Simulation summary

Compound, Symmetry, System, Functional, Remark, Result, observed
wurtzite ZnS, -, -1.2% biaxial strain in the (0001) plane, GGA-PBE, -, "lowest zone-centre optic mode frequency (negative when imaginary) 68.61 cm-1; relative permittivity εr (electronic contribution, averaged over directions) 5.847", unstrained ZnS (phase not stated): electronic permittivity 5.105
WMoS4, "P-6m2, no. 187", +2% uniaxial strain along [11-20], optB88-vdW, -, hole effective mass (harmonic mean over directions) 0.695 m_0; total energy per atom referenced to zero strain 4.498 meV atom⁻¹; uniaxial normal stress (compression negative) 3.832 GPa, -
NiAs2V2O8, "P21/c, no. 14", -, PBE+U, -, formation energy from the elements -1.83 eV atom⁻¹, -
rocksalt TiN, "Fm-3m, no. 225", +3% uniaxial strain along [001], GGA-PBEsol, -, ρ 5.414 g/cm3; mean nearest-neighbor separation 2.093 Å; distance from titanium to the closest atom in its first coordination shell 2.093 Å; d_max from Ti to its first coordination shell 2.166 Å; average lateral strain -0.487 %, "unstrained TiN (cubic (fcc), Fm-3m): density 5.4 g/cm³"
NaBiS2, "R-3m, no. 166", -, GGA-PBEsol, -, static k value 39.0, -
NbSeTe, "P3m1, no. 156", "+2.25% biaxial strain in the (0001) plane, other dimensions held", LDA, doubtful, electronic density of states near the Fermi level (within about 0.4 eV) 0.765 states/eV per atom, -
YScIn2N4, Pmm2, -, PET-OMat-S (machine-learned potential), -, Voigt–Reuss–Hill shear modulus 86.56 GPa; Young's modulus (Voigt–Reuss–Hill average) 219.5 GPa; Poisson's ratio νH in the Hill approximation 0.268; longitudinal wave speed cL in a polycrystal 6.408 km/s; polycrystalline shear wave velocity 3.608 km/s; θD^el 507.0 K, -
NiSi, "Pmmn, no. 59", -3% uniaxial strain along [001], GGA-PBEsol, -, lowest zone-centre optic mode frequency (negative when imaginary) 185.6 cm-1, -
MnTi2S2Se2, C2/m, -, r²SCAN+rVV10, doubtful: it includes the strain energy of another functional's geometry, formation energy from the elements -1.39 eV atom⁻¹, -
Rh5PtB6, "R32, no. 155", "+1% biaxial strain in the (0001) plane, other dimensions held", GGA-PBEsol, -, mean nearest-neighbor separation 2.091 Å; distance from rhodium to the closest atom in its first coordination shell 2.199 Å; d_max from Rh to its first coordination shell 2.237 Å, -
PbGe, "P63mc, no. 186", -, r²SCAN, -, volume 31.8 Å3/atom, -
InSbSe2Te, R3m, -, optB88-vdW, doubtful: the gap is so narrow that the bands may be inverted, me* 0.24 m_0, -
In3BP4, "P-43m, no. 215", -, PET-OMat-S (machine-learned potential), -, formation energy from the elements -0.09 eV atom⁻¹, -
β-Mg3As2, "P-3m1, no. 164", +1% biaxial strain in the (10-10) plane, GGA-PBEsol, "doubtful: the k-points may have missed a band edge, or a crossing of bands", me* 0.26 m_0, -
cubic BaPbO3, Pm-3m, -, SevenNet-l3i5 (machine-learned potential), -, bulk elastic modulus 103 GPa, -
HfNbSi2, Pmmm, -, PW91, -, electronic density of states near the Fermi level (within about 0.2 eV) 0.544 states/eV per atom; mean Fermi velocity ⟨vF⟩ 5.303 10⁵ m/s, -